WZnBa2O6 (#225) by PBE+D3 (remark: of the electrons alone, at long wavelengths) => n 2.22, birefringence 0.000
SrB6 (Pm-3m) by optB86b-vdW => E_f -0.48 eV atom⁻¹; vs observed: formation enthalpy = -50.4 kcal/mol (298 K)